compound	space group	system	method	remark	result
Ti4GaC2O	P-6m2	-	HSE06 hybrid DFT	-	bulk elastic modulus 191 GPa
NbV3	P4/nmm	-	HSE06 hybrid DFT	-	calculated band gap 0.00 eV
NaLi4CrO4	Pmmn	-	r2SCAN meta-GGA	-	maximum site-projected spin moment 2.730 μ_B
AlMoN2	Pmma	on the lattice of VMoN2	SCAN	-	density of states within about 0.2 eV of the Fermi energy 0.359 states/eV per atom
InFeGaF6	C2	spins parallel	DFT (PBEsol)	doubtful	c lattice constant 5.794 Å
Sn4SiGe3	R3m	-0.75% uniaxial strain along [0001]	optB88-vdW	-	density of states within about 0.2 eV of the Fermi energy 0.099 states/eV per atom
Zr4Ir4FeCoNi2Al4	I-42m	+3% biaxial strain in the (001) plane	PBEsol+DMFT	-	maximum dynamically screened moment of a d shell in the paramagnetic state 0.730 μ_B; largest unscreened (instantaneous) d-shell local moment 1.837 μ_B; quasiparticle mass enhancement 1.740
Rb2TeAt6	I4/m	-	OFR2	doubtful: it includes the strain energy of another functional's geometry	ΔH_f -0.90 eV per atom